DFT results

compound & space group & system & theory & remark & ionisation energy I at the semilocal level [eV] & electron affinity χ from a semilocal functional [eV] \\
\hline
CsTa(PO₄)₂(0001) surface & P3̄, no. 147 & - & r²SCAN+rVV10 & - & 6.03 & 1.80 \\
Li$_6$LuN$_3$ (01$\bar{1}$2) & R$\bar{3}$m & - & r2SCAN meta-GGA & - & 2.57 & 1.59 \\
Ca$_2$ScAlO$_5$ (0 0 1) & Pnma & - & r2SCAN meta-GGA & about 0.3 eV less on a face of like energy & 6.04 & 1.80 \\
LiBiTiO$_4$ (1 0 0) & P2$_1$/c & against: CdTe & r²SCAN+rVV10 & - & 4.77 & 2.14 \\
SbO(AsO$_4$) & P4/n & (0 0 1) surface plane & r²SCAN+rVV10 & - & 8.51 & 6.09 \\
weberite-type La3TaO7 & Cmcm & (011) surface, against: InP & r²SCAN+rVV10 & - & 5.99 & 1.84 \\
LaSc(BO3)2 & P21 & (001) surface, against: SiC & r2SCAN meta-GGA & about 0.7 eV more on a face of like energy & 6.81 & 1.97 \\
HgZnGeS$_4$ (0 0 1) & I$\bar{4}$ & - & r²SCAN+rVV10 & about 1.3 eV more on a face of like energy & 6.23 & 4.30 \\
ScAsO4 & P21/c & (11-1) surface, atoms: as cut & r²SCAN+rVV10 & - & 7.95 & 5.24 \\
BeCO$_3$ (1 0 2) & P4$_1$22 & - & r²SCAN+rVV10 & - & 9.07 & 2.24 \\
CsNaAl$_2$Te$_2$S$_2$ (1 1 $\bar{1}$) & C2/c & against: water & r²SCAN+rVV10 & a learned potential puts a cut that couldn't be used 0.18 J/m² lower & 5.02 & 2.55 \\
Ta$_4$V$_2$Re$_4$O$_{29}$ (0 0 1) & C2 & - & r²SCAN+rVV10 & - & 9.36 & 7.42 \\
KBa$_2$AsO (1 2 1) & Pnma & - & r²SCAN+rVV10 & about 0.3 eV less on a face of like energy & 1.97 & 0.92 \\
Na$_2$MgB$_4$C$_4$ (1 0 0) & P2/c & - & r²SCAN+rVV10 & - & 3.16 & 1.90 \\
perovskite YScO$_3$ (1 1 2) & - & against: GaAs & r2SCAN meta-GGA & - & 6.71 & 1.66 \\
double perovskite Ca$_2$GaTaO$_6$ (0 0 1) & - & against: GaN & r2SCAN meta-GGA & from the mean of two faces 2.0 eV apart; about 1.8 eV more on a face of like energy & 5.96 & 1.00 \\